Calculations on Rh2MnO6 (P42/mnm, no. 136) with r²SCAN+U yield a R(450 nm) of 32 %, a R(550 nm) of 32 %, a R(633 nm) of 35 % and a R(650 nm) of 35 %.

Calculations on Y4RhGa3 (Pmm2) with r2SCAN yield a gallium 4p occupation number per atom of 2.4 and a Ga 4p-band center vs. EF (occupied states) of -1.94 eV.